Simulation summary

Formula & Space group & Method & Theoretical band gap [eV] \\
\hline
Zr$_{4}$S$_{4}$SeTe$_{3}$ & Cm, monoclinic & PW91 & 0.00 \\